| compound | symmetry | case | theory | result |
|---|---|---|---|---|
| Ta2RuSi2 | C2/m, monoclinic | neutral tantalum-site vacancy (VTa), supercell of 30 atoms | GGA-PBEsol | calculated gap between filled and empty levels 0.000 eV |
| TiPtSi | Pnma, orthorhombic | aluminum substituting for platinum (AlPt), site fraction 1/8 | HSE | calculated gap between filled and empty levels 0.000 eV |
| Sr2ZnSi2O7 | P-421m | Bi substituting for Si, 1 in 8 | DD-r2SCANH | calculated gap between filled and empty levels 4.170 eV; net spin moment of the cell 1 μB; largest spin moment on one atom 0.439 μB |
| Bi6O3GeS5 | Cmme | middle pair | r2SCAN+rVV10 | calculated gap between filled and empty levels 0.000 eV |